formula  space group  case  method  remark  result
Ru2Co3Al5  #123  point defect Al_Co^{0} (8-fold site), 40-atom cell, chemical potentials of the pure elements  GAM  doubtful: it includes the strain energy of another functional's geometry  E_f 0.84 eV
TiIn  -  (001) slab, film thickness ca. 10 Å, Miller–Bravais indices {10-10} in the hexagonal parent, Ga substitution at the outermost In positions  SOGGA  -  magnetization M 0.47 Bohr magnetons per atom
BaNiO3  P63mc  Co substituting for Ni, 1 in 6  vdW-DF2  -  total spin moment m_s of the cell 1 μB; maximum local spin moment 0.614 μB
La6CN2O3  #12  point defect Vac_La^{0} (next to 2 C, 1 N and 3 O), 36-atom cell, chemical potentials of the pure elements  DFT-HSE06  doubtful: it includes the strain energy of another functional's geometry  E_f 3.51 eV
HfMoSi(10-10)  #189  d_slab = 12.1 Å  PET-OMAD-S (machine-learned potential)  -  γ_surf 2.61 J m-2
RbGaHf2O6  #123  point defect Vac_O^{0} (4-fold site), supercell size: 30 atoms  DFT-r2SCAN  -  average outward displacement of the defect's nearest neighbors 0.200 Å; greatest distance moved by any host atom 0.880 Å
ordered Ba0.25Sr0.75S  #123  -  DFT-r2SCAN  -  theoretical maximum gap around the Fermi energy 2.741 eV; theoretical energy separation between the highest filled and lowest empty states 2.741 eV
Ba4ZnHgAsP3  #1  -  DFT-PBEsol  -  ρ_calc 5.566 g/cm^3; ⟨d_NN⟩ 2.799 Å; unit cell dimension a 8.681 Å; unit cell dimension b 8.810 Å; lattice parameter c 9.069 Å; average nearest-neighbor distance around Hg (CN = 4) 2.779 Å
Pd2Se3(010)  #60  d_slab = 9.8 Å  DFT-r2SCAN  -  workfunction 5.54 eV
Y6TaO12  R-3  -  MACE-MPA-0 (machine-learned potential)  -  G_H 64.82 GPa; VRH Young's modulus 168.9 GPa; C11 228.7 GPa; C12 104.1 GPa; C13 93.44 GPa; C33 248.1 GPa
Cd3Zn5S4Se4  #156  point defect Sb_Se (site 1 of 4), substitution level 1/12  DFT-HSE06  -  theoretical maximum gap around the Fermi energy 1.079 eV; theoretical energy separation between the highest filled and lowest empty states 0.000 eV
InPd4Sb3(010)  #44  d_slab = 5.6 Å  DFT-HSE06  doubtful: it includes the strain energy of another functional's geometry  γ_surf 1.08 J m-2
Y5IrZn4  #123  point defect Zn_Y^{0} (site 3 of 3), 40-atom cell, chemical potentials of the pure elements  DFT-r2SCAN  -  E_f 1.61 eV
cobalt phosphosulfide (CoPS)  #31  -  DFT-PBEsol  -  B_0 175 GPa
Cd3Zn5S4Te4  #156  point defect Bi_Te (site 4 of 4), substitution level 1/12  vdW-DF2  doubtful: it includes the strain energy of another functional's geometry  substitution energy E_sub 1.49 eV
CuZrBr6  #5  point defect H_i^{0}, supercell size: 32 atoms  BEEF-vdW  doubtful: the moment doesn't fit the electron count, so bands are partly filled on this k-mesh  total spin moment m_s of the cell 2.728 μB; maximum local spin moment 0.393 μB